Calculated properties

PBEsol+D3(BJ) predicts that Ga1 In1 Li2 Te4 in No. 82 (remark: doubtful: it includes the strain energy of another functional's geometry) has a ΔE_mix vs. I-42d LiGaTe2 and I-42d LiInTe2 of 1.132 meV/atom.